r2SCAN meta-GGA predicts that low-density a-InGaZnO4 (5.24 g/cm³) with interstitial H (q = +1, hydroxyl, d(O–Ga) = 1.93 Å, d(O–In) = 2.36 Å, d(O–Zn) = 2.44 Å, d(H···O) = 2.7 Å to the next O) (remark: a learned potential made the glass; this method's wavenumbers just missed their lab check) has an O-H stretching frequency in the harmonic approximation of 3732 1/cm, an O-H bond length of 0.967 Å and a Bader charge of the hydrogen atom of 0.57 e.